When interstitial oxygen close to the interface of m-HfO2(001) with amorphous SiO2 (2.3 Å into the monoclinic HfO2 from interface 2, bonded to 3 Hf at charge 0, bonded to 3 Hf at charge -2) is calculated with HSE06 (remark: one site in one model; the defect moves or rebonds away from this site; its depth differs with its charge), the spin-only total magnetic moment of the supercell, charge state -2 is 0.00 μ_B, the d(O–Hf), shortest bond of the O atom, q = -2 is 2.017 angstrom and the Q(O) from IAO analysis, charge state -2 is -0.75 e.